First-principles data

crystal, symmetry, system, method, DOS near E_F (about ±0.4 eV) [states/eV per atom]
YIrInGa₄, P4/mmm, "neutral In-on-Ga antisite defect, 28 atoms/cell", r²SCAN, 0.277